Computed values

- cubic Ca₃Ru₄Ge₄ (I4̄3m, No. 217), neutral Ge on the Ca site (Ge_Ca), 44-atom simulation cell, with respect to the elemental phases: DFT-PBEsol formation energy E_f 2.22 eV